First-principles data

| Formula | Symmetry | System | Method | Calculated smallest direct gap [eV] |
|---|---|---|---|---|
| Tl3TaSe4 | I-43m, cubic | lattice fixed to that of Tl3TaS4 | WC | 1.608 |